[r2SCAN, by a search for non-collinear orders] MnNiAs (P-62m, #189): net moment with spins free to turn = 0.00 μB per formula unit
[r2SCAN, by a search for non-collinear orders] TbReCo (Imma) (remark: 4f moments left out): net moment with spins free to turn = 0.00 μB per formula unit
[r2SCAN, by a search for non-collinear orders] VCoGa2 (Pnma, #62): net moment with spins free to turn = 0.00 μB per formula unit